Computed values

dissociative ionization of gas-phase WS3 by electron impact to give WS2⁺ + S + 2e⁻ | r2SCAN-D4//ωB97X-D3(BJ) (remark: not checked against measurements) | thermodynamic threshold (T = 0 K) 12.94 eV
electron-impact cracking of TiCl4(PH3) gas to TiCl4⁺ + PH3 + 2e⁻ | r2SCAN-D4//ωB97X-D3(BJ) (remark: not checked against measurements) | thermodynamic threshold (T = 0 K) 11.27 eV
electron-impact cracking of Sc(SiH3)Cl2 gas to ScCl2⁺ + SiH3 + 2e⁻ | PBE0-D3(BJ)//ωB97X-D3(BJ) (remark: not checked against measurements) | thermodynamic threshold (T = 0 K) 9.44 eV
gas-phase negative ion formation via e⁻ + RuO2Cl2 → RuO2Cl + Cl⁻ | CCSD(T)//ωB97X-D3(BJ) (remark: not checked against measurements; some of this molecule's thresholds have a large triples correction) | thermodynamic threshold (T = 0 K) -1.22 eV
reaction BHBr(g) + e⁻ → BBr⁺(g) + H⁻(g) + e⁻ | ωB97M-V//ωB97X-D3(BJ) (remark: not checked against measurements) | thermodynamic threshold (T = 0 K) 11.61 eV
the gas-phase dissociative ionization e⁻ + Ru(allyl)2(CO) → Ru(allyl)2 + CO⁺ + 2 e⁻ | ωB97M-V//ωB97X-D3(BJ) (remark: not checked against measurements; a ground state's spin is unsure) | thermodynamic threshold (T = 0 K) 15.91 eV
the gas-phase dissociative electron attachment e⁻ + OsO → Os + O⁻ | ωB97M-V//ωB97X-D3(BJ) (remark: not checked against measurements; a ground state's spin is unsure; spin-contaminated; lacks the spin-orbit correction) | thermodynamic threshold (T = 0 K) 3.27 eV
the gas-phase dissociative electron attachment e⁻ + MoCpH(CO) → MoCp(CO) + H⁻ | PBE0-D3(BJ)//ωB97X-D3(BJ) (remark: not checked against measurements; a ground state's spin is unsure) | thermodynamic threshold (T = 0 K) 2.01 eV
gas-phase dissociative ionization e⁻ + Sn(NHMe)4 → Sn(NHMe)3⁺ + NHMe + 2 e⁻ | B2GP-PLYP-D3(BJ)//ωB97X-D3(BJ) (remark: not checked against measurements) | thermodynamic threshold (T = 0 K) 8.96 eV
gas-phase dissociative electron attachment e⁻ + MoCl4(NEtMe) → MoCl4 + NEtMe⁻ | r2SCAN-D4//ωB97X-D3(BJ) (remark: not checked against measurements) | thermodynamic threshold (T = 0 K) 1.28 eV
gas-phase dissociative ionization e⁻ + AlMe(OMe) → Al(OMe)⁺ + CH3 + 2 e⁻ | ωB97M-V//ωB97X-D3(BJ) (remark: not checked against measurements) | thermodynamic threshold (T = 0 K) 10.08 eV
appearance of O⁺ from gaseous VOF under electron impact (co-products: VF + 2 e⁻) | PBE0-D3(BJ)//ωB97X-D3(BJ) (remark: not checked against measurements) | thermodynamic threshold (T = 0 K) 19.97 eV
gas-phase dissociative ionization e⁻ + BMe2(OEt) → BMe(OEt)⁺ + CH3 + 2 e⁻ | r2SCAN-D4//ωB97X-D3(BJ) (remark: not checked against measurements) | thermodynamic threshold (T = 0 K) 9.72 eV
gas-phase ion-pair formation e⁻ + MeOCH2CH2OMe → CH3OCH2CH2O⁺ (as loosely held pieces) + CH3⁻ + e⁻, parent molecule: 1,2-dimethoxyethane | ωB97M-V//ωB97X-D3(BJ) (remark: not checked against measurements) | thermodynamic threshold (T = 0 K) 9.10 eV
dissociative ionization of gas-phase C2H by electron impact to give CH⁺ + C + 2e⁻, parent molecule: ethynyl radical | CCSD(T)//ωB97X-D3(BJ) (remark: not checked against measurements) | thermodynamic threshold (T = 0 K) 18.10 eV
gas-phase dissociative ionization e⁻ + HfCpF2 → HfCpF + F⁺ + 2 e⁻ | CCSD(T)//ωB97X-D3(BJ) (remark: not checked against measurements) | thermodynamic threshold (T = 0 K) 24.10 eV
the gas-phase dissociative ionization e⁻ + nBuSH → CH3CH2CH2CHSH + H⁺ + 2 e⁻, parent molecule: 1-butanethiol | CCSD(T)//ωB97X-D3(BJ) (remark: not checked against measurements) | thermodynamic threshold (T = 0 K) 17.58 eV
electron-impact cracking of CrO2(OH)2 gas to CrO2(OH)⁺ + OH + 2e⁻ | CCSD(T)//ωB97X-D3(BJ) (remark: not checked against measurements; some of this molecule's thresholds have a large triples correction) | thermodynamic threshold (T = 0 K) 13.66 eV
gas-phase dissociative ionization e⁻ + Hf(SMe)4 → Hf(SMe)3⁺ (rearranged) + SMe + 2 e⁻ | ωB97M-V//ωB97X-D3(BJ) (remark: not checked against measurements) | thermodynamic threshold (T = 0 K) 10.16 eV
gas-phase dissociative electron attachment e⁻ + Si(iPr)F3 → SiF3⁻ + iPr | CCSD(T)//ωB97X-D3(BJ) (remark: not checked against measurements) | thermodynamic threshold (T = 0 K) 1.66 eV
gas-phase ion-pair formation e⁻ + SiF2(OSiMe3) → SiF(OSiMe3)⁺ + F⁻ + e⁻ | B2GP-PLYP-D3(BJ)//ωB97X-D3(BJ) (remark: not checked against measurements) | thermodynamic threshold (T = 0 K) 10.19 eV
electron-impact ion-pair formation from gas-phase MoO2Cl2(OH2) producing MoO2Cl2⁻ and H2O⁺ | ωB97M-V//ωB97X-D3(BJ) (remark: not checked against measurements) | thermodynamic threshold (T = 0 K) 10.04 eV
gas-phase negative ion formation via e⁻ + CH2FCH2 → C2H3F + H⁻, parent molecule: 2-fluoroethyl radical | B2GP-PLYP-D3(BJ)//ωB97X-D3(BJ) (remark: not checked against measurements) | thermodynamic threshold (T = 0 K) 0.86 eV
gas-phase dissociative ionization e⁻ + SH(NEtMe) → SH + NEtMe⁺ (rearranged) + 2 e⁻ | B2GP-PLYP-D3(BJ)//ωB97X-D3(BJ) (remark: not checked against measurements) | thermodynamic threshold (T = 0 K) 7.60 eV